Simulation summary

When V impurity in C1 W2 in P-31m (rich limits set by the pure elements or spontaneous vacancies, ignoring other compounds) is calculated with PBEsol on r2SCAN geometries (remark: the same calculation in r2SCAN missed its lab check), the Q (V_W mechanism, equilibrium, W-rich, from the most stable site) is 4.50 eV and the activation energy for W-vacancy-mediated diffusion at equilibrium under C-rich conditions, referenced to the most stable site is 4.39 eV.